Calculated properties

At the r2SCAN+rVV10 level, layered perovskite MnRb2F4 (remark: not the ground state) shows an atomic volume of 17 Å3/atom.
At the r2SCAN+rVV10 level, NiHfLa (P4/nmm) shows an atomic volume of 22 Å3/atom.